Computed values

transition-state theory on HSE06-D3(BJ)//r2SCAN+rVV10 gives HfCl4 adsorbed on a full inhibitor layer of (dimethylamino)trimethylsilane (bound by SiMe3(NMe2) + H* → SiC3H9* + C2H7N; 2.8 per nm²) on OH-terminated amorphous SiO2 (4.1 OH nm⁻²) (1.45 nm² of surface per supercell) (remark: not checked against measurements; one patch of a glass that a learned potential made; the slab has a lower form; with estimated vibrations) an Arrhenius activation energy for molecular desorption (250 °C) of 0.55 eV, a log10 of the first-order rate constant for molecular desorption in s⁻¹ at 150 °C of 9.8, a log10 of the first-order rate constant for molecular desorption in s⁻¹ at 250 °C of 11.1 and a log10 of the first-order rate constant for molecular desorption in s⁻¹ at 350 °C of 12.0.

transition-state theory on r2SCAN+rVV10 predicts that (ethylcyclopentadienyl)(pyrrolyl)ruthenium adsorbed on a full inhibitor layer of acetic acid (bound by AcOH + NH2* → C2H3O2* + NH3; 4.3 per nm²), less one molecule per cell, on amorphous Si3N4, surface groups: 4.3 NH2/nm² + 4.3 NH/nm² (1.16 nm² of surface per supercell) (remark: not checked against measurements; one patch of a glass that a learned potential made; the slab has a lower form; with estimated vibrations) has an Arrhenius activation energy for molecular desorption (250 °C) of 0.94 eV, a log10 of the prefactor of molecular desorption in s⁻¹ at 250 °C of 18.0, a log10 of the first-order rate constant for molecular desorption in s⁻¹ at 150 °C of 6.8, a log10 of the first-order rate constant for molecular desorption in s⁻¹ at 250 °C of 8.9 and a log10 of the first-order rate constant for molecular desorption in s⁻¹ at 350 °C of 10.4.

transition-state theory on optB88-vdW//r2SCAN+rVV10 predicts that bis(cyclopentadienyl)dimethylhafnium adsorbed on a full inhibitor layer of acetylacetone (enol) (bound by Hacac → C5H7O2* + ½ H2; 2.7 per nm²) on W(110) (clean surface) (1.48 nm² of surface per supercell) (remark: not checked against measurements; with estimated vibrations) has an Arrhenius activation energy for molecular desorption (250 °C) of 0.68 eV, a log10 of the first-order rate constant for molecular desorption in s⁻¹ at 150 °C of 9.6, a log10 of the first-order rate constant for molecular desorption in s⁻¹ at 250 °C of 11.2 and a log10 of the first-order rate constant for molecular desorption in s⁻¹ at 350 °C of 12.2.

transition-state theory on HSE06-D3(BJ)//r2SCAN+rVV10 predicts that 3-hexyne adsorbed on OH-terminated amorphous Al2O3 (7.2 OH nm⁻²) (1.11 nm² of surface per supercell) (remark: not checked against measurements; includes a surface proton's move; one patch of a glass that a learned potential made; the slab has a lower form) has an Arrhenius activation energy for molecular desorption (250 °C) of 0.75 eV, a log10 of the first-order rate constant for molecular desorption in s⁻¹ at 150 °C of 7.9, a log10 of the first-order rate constant for molecular desorption in s⁻¹ at 250 °C of 9.6, a log10 of the first-order rate constant for molecular desorption in s⁻¹ at 350 °C of 10.8 and a log10 of the first-order rate constant for molecular desorption in s⁻¹ at 450 °C of 11.6.

transition-state theory on optB88-vdW//r2SCAN+rVV10 predicts that methoxo(methyl)bis(methylcyclopentadienyl)hafnium adsorbed on a full inhibitor layer of butanethiol (bound by BuSH → C4H9S* + ½ H2; 5.7 per nm²), less one molecule per cell, on Ru(0001) (clean surface) (1.57 nm² of surface per supercell) (remark: not checked against measurements; with estimated vibrations) has an Arrhenius activation energy for molecular desorption (250 °C) of 0.90 eV, a log10 of the first-order rate constant for molecular desorption in s⁻¹ at 150 °C of 8.1, a log10 of the first-order rate constant for molecular desorption in s⁻¹ at 250 °C of 10.1 and a log10 of the first-order rate constant for molecular desorption in s⁻¹ at 350 °C of 11.5.

transition-state theory on ωB97M-V//r2SCAN+rVV10 predicts that H2O adsorbed on a full inhibitor layer of butylamine (bound by BuNH2 + OH* → C4H10N* + H2O; 4.2 per nm²) on OH-terminated amorphous HfO2 (6.7 OH nm⁻²) (1.19 nm² of surface per supercell) (remark: r2SCAN+rVV10 missed its lab check on layers' densities and losses; one patch of a glass that a learned potential made) has an Arrhenius activation energy for molecular desorption (250 °C) of 0.68 eV, a log10 of the first-order rate constant for molecular desorption in s⁻¹ at 150 °C of 8.8, a log10 of the first-order rate constant for molecular desorption in s⁻¹ at 250 °C of 10.4, a log10 of the first-order rate constant for molecular desorption in s⁻¹ at 350 °C of 11.4 and a log10 of the first-order rate constant for molecular desorption in s⁻¹ at 450 °C of 12.2.

transition-state theory on rev-vdW-DF2//r2SCAN+rVV10 predicts that RuO4 adsorbed on a full inhibitor layer of butanal (bound by butanal → C4H7O* + ½ H2; 5.6 per nm²) on clean (100)-oriented TiN surface (1.78 nm² of surface per supercell) (remark: not checked against measurements; each molecule is taken to wait as the bound ion; the adsorbed precursor is ionized, so this holds only at about one per cell; with estimated vibrations) has an Arrhenius activation energy for molecular desorption (250 °C) of 0.74 eV, a log10 of the first-order rate constant for molecular desorption in s⁻¹ at 150 °C of 6.6, a log10 of the first-order rate constant for molecular desorption in s⁻¹ at 250 °C of 8.3 and a log10 of the first-order rate constant for molecular desorption in s⁻¹ at 350 °C of 9.4.